Simulation summary

Compound  Case  Method  Remark  Infrared intensity (per cell, field normal to the surface) [km/mol]
α-cristobalite SiO2(101) with 4.9 NH2 per nm²  band of the antisymmetric N-H stretch of NH2 bonded to Si (2 modes per cell) at the reacting site after the step N-H* + HfCl4 → N-HfCl3* + HCl, 1.6 nm² cell  PBEsol  not checked against measurements; one of several forms of this termination; the product may have lower forms  6.9